First-principles data

Calculations on the band of the Si-O stretch of OH bonded to Si (mixed with the motion of the slab's own bonds; one mode per cell) at the reacting site before the step O-HfCl3* + H2 → O-HfHCl2* + HCl (earlier: HfCl4 binds at O-H and loses Cl as HCl) on (101) surface of α-cristobalite SiO2 with 4.9 Q³ silanols/nm² (cell area 1.6 nm²) with DFT-PBEsol (remark: not checked against measurements) yield an IR intensity per cell from the dynamic dipole normal to the surface of 17 km/mol. With rev-vdW-DF2, we obtain for the band of the skeletal bend at N bonded to two C and two Ru (mixed with the rock of CH3 bonded to N; symmetric Ru-N stretch of N bonded to two C and two Ru; the higher in wavenumber of 2 such; one mode per cell) at the reacting site after the step SiMe3* → SiMe2* + Me* (earlier: SiMe3(NMe2) dissociates at its bond to NMe2) on bare Ru(0001) (1.0 nm² cell) (remark: not checked against measurements; the product may have lower forms) an IR intensity per cell from the dynamic dipole normal to the surface of 0.0 km/mol. With DFT-PBEsol, we obtain for the band of the C-H stretch of CH bonded to two C (2 modes per cell) at the reacting site after the step Si-H* + Ir(acac)3 → Si-Ir(acac)2* + Hacac on Si(100)-(2×1), with one H on each dimer atom (1.2 nm² cell) (remark: not checked against measurements; the product may have lower forms) an IR intensity per cell from the dynamic dipole normal to the surface of 2.0 km/mol. Calculations on the band of the in-plane vibration of H bonded to three Mo (the lower in wavenumber of 2 such; one mode per cell) at the reacting site after the step C5H5* → C5H4* + H* (earlier: Cp is adsorbed alone) on uncovered (110) face of molybdenum (cell area 1.1 nm²) with r²SCAN+rVV10 (remark: not checked against measurements; the product may have lower forms) yield an IR intensity per cell from the dynamic dipole normal to the surface of 0.3 km/mol.